Calculations on CuLi4NCl2 (Immm) with PET-MAD-S 1.6+D3(BJ) (machine-learned potential) (remark: without LO-TO splitting) yield a highest Γ-point phonon frequency of 798 cm^-1.
With DFT (r2SCAN), we obtain for P on the C site in Zn2Ru2YC (P4/mmm) (1-in-4 replacement) a substitution energy of -1.0 eV.
With HSEsol, we obtain for a slab cut parallel to the (11-20) plane of ZrKTe2 (about 8 Å thick, orientation given in the ordered crystal's axes, with rubidium in place of the outermost potassium) an E_vac − E_F of 3.2 eV.
With hybrid DFT (HSE06), we obtain for Cr on the Mn site in potassium trifluoromanganate (KMnF3) (I4/mcm) (1-in-8 replacement) (remark: doubtful) a calculated widest gap in the density of states around E_F of 3.408 eV.
Calculations on MnS2O6F2 (P-3) with LDA+U yield a lowest q = 0 optical phonon frequency ν_opt (minus sign if imaginary) of 102.6 cm^-1.
Calculations on B3AlNP3 (Amm2) with DFT (r2SCAN) yield a Debye characteristic temperature from elastic data of 984.1 K.
With DFT (LDA), we obtain for In5Cu2Sr(0 0 1) (C2/m) (d_slab = 8.1 Å) an electronic DOS in a window of about ±0.2 eV centered on the Fermi energy of 0.430 states/eV per atom.
Calculations on a neutral Ag self-interstitial in AlIn3Ag4Sr2 (P-4m2) (30-site supercell) with hybrid DFT (HSE06) yield an electronic DOS in a window of about ±0.4 eV centered on the Fermi energy of 0.399 states/eV per atom.
Calculations on Sn4Cu2Pd (R-3m) with MACE-MPA-0 (machine-learned potential) yield a mean atomic volume of 21 Å³/atom.
With r²SCAN+rVV10, we obtain for Al substituting for Ru in SrRuO3 (I4/mcm) (12.5% Al) an electronic DOS in a window of about ±0.4 eV centered on the Fermi energy of 0.216 states/eV per atom, a spin polarization near the Fermi level of -73.37 %, a net magnetic moment of the simulation cell (spin only) of 14.99 Bohr magnetons and a highest spin moment of any atom of 1.588 Bohr magnetons.
With r²SCAN+D4, we obtain for H on the O site (site 3 of 6) in delta′-strontium metasilicate (1-in-24 replacement) a net magnetic moment of the simulation cell (spin only) of 1 Bohr magnetons and a highest spin moment of any atom of 0.082 Bohr magnetons.
With DFT-PBEsol, we obtain for a neutral Au self-interstitial in Zn6Au3Ca2 (P31m) (33 atoms per supercell, pure elements as reference) a formation energy E_f of 0.0 eV.